* B_Si associated with H near the interface between SiO$_{2}$ and Si(001), model 3, 3.5 Å deep in Si, measured from interface 1: DFT (r2SCAN) (remark: one site in one model; not checked against measurements) E$_{bind}$ (E$_{F}$ at Si VBM, relative to interstitial H at 8.3 Å depth in Si, positive = bound) 1.40 eV, binding energy E$_{B}$ (reference: H interstitial 8.3 Å into the Si, E$_{F}$ = (E$_{C}$ + E$_{V}$)/2 in Si, positive means bound) 1.40 eV, BE vs. interstitial H at depth 8.3 Å in Si (E$_{F}$ at Si CB edge, positive = bound) 1.04 eV